First-principles data

According to DFT-r2SCAN, Mg2Ru3O8 (C2/m) has an enthalpy of formation of -1.6 eV per atom.